DFT results

SrCuZnF7 in Pnma was studied in r2SCAN, where its net spin moment equals 0.0 μB/atom.

Within the learned potential PET-OMATPES, at its own relaxed structure and not DFT's, Y2MnTe4 in Fd-3m is found to have a mean atomic volume of the MLFF-optimized structure of 34.58 Å³ per atom, an E$_f$ (MLIP energies, MLIP-relaxed geometries) of -1.411 eV per atom and a ΔE$_{MLIP}$ vs. competing phases (all phases MLIP-relaxed) of -1 meV atom⁻¹.

GaC3N5 in Pmmn was studied in r2SCAN+rVV10, where its mass per unit volume equals 3.29 g/cm³, its signed distance to the hull of all other phases (positive above) equals 150 meV atom⁻¹ and its cohesive energy per atom equals 5.60 eV per atom.

As measured, NiFe2O4 (Fd-3m) has an ordered moment of 4.73 μB (for Fe, octahedral site, neutron diffraction). As measured, NiFe2O4 (spinel, Fd-3m) has a saturation magnetisation of 0.339 T (298 K). NiFe$_2$O$_4$ in I2$_1$2$_1$2$_1$ was studied in r2SCAN+U, where its site magnetic moment (max.) equals 3.97 Bohr magnetons, its saturation magnetization equals 0.32 T and its energy of the lowest non-ferromagnetic order relative to the ferromagnetic state equals -185.4 meV per magnetic atom.

Within r2SCAN, the (112) Cu$_2$GeTeSe$_2$ surface in Imm2 is found to have a surface energy σ of 0.4 J/m^2.

SrMoSiO$_6$ in Pc was studied in r2SCAN, where its average volume per atom equals 14 Å³ per atom.

MgCr$_2$ZrTe$_5$ in C2/m was studied in r2SCAN+rVV10, where its average volume per atom equals 26 Å³ per atom.

Within r2SCAN+rVV10, Cu$_2$Se$_3$ in P2$_1$/m is found to have an average volume per atom of 22 Å³ per atom.

Zr$_4$O in Cmce was studied in r2SCAN, where its average volume per atom equals 19 Å³ per atom.

Within r2SCANh, Cs$_2$BiCu$_3$S$_4$ in C2/m is found to have a net spin moment of 0.0 μB/atom.

MgZn3S4 in P-43m was studied in r2SCAN, where its average volume per atom equals 20 Å³ per atom.

Ni$_2$Rh$_2$O$_5$ in C2/m was studied in r2SCAN+U, where its computed VBM–CBM gap equals 1.5 eV.